[DD-PBE0] H at an interstitial site in amorphous In-Ge oxide (In:Ge = 5:1 at. ratio), site mean (remark: a learned potential made the glass; leaves out levels buried in the valence band, so may be too shallow): filled H KS level vs. CBM, -1 charge state = -2.51 eV
[HSE06 (relaxed in HSE06)] interstitial H in amorphous Al-Sn-Zn oxide (Al:Sn:Zn = 1:2:4), mean over sites (remark: a learned potential made the glass; probably too shallow; leaves out levels buried in the valence band, so may be too shallow): filled H KS level vs. CBM, -1 charge state = -2.33 eV